DFT results

* ordered Hf0.5Zr0.5O2 (space group Pc), V_O-La_Hf complex, atomically ordered alloy: DFT-HSE06 binding energy Eb (EF at midgap, > 0 is attractive) 1.17 eV, binding energy Eb (EF at the CBM, > 0 is attractive) 0.33 eV, binding energy Eb (neutral pair from neutral constituents, > 0 is attractive) 4.12 eV
* monoclinic hafnium oxide (space group P2_1/c), Zr_Hf-Ta_Hf complex: DFT-HSE06 binding energy Eb (Ta_Hf^• + Zr_Hf^× -> (Ta_Hf-Zr_Hf)^•, > 0 is attractive) 0.01 eV, binding energy Eb (Ta_Hf^× + Zr_Hf^× -> (Ta_Hf-Zr_Hf)^×, > 0 is attractive) 0.01 eV, binding energy Eb (Ta_Hf′ + Zr_Hf^× -> (Ta_Hf-Zr_Hf)′, > 0 is attractive) 0.04 eV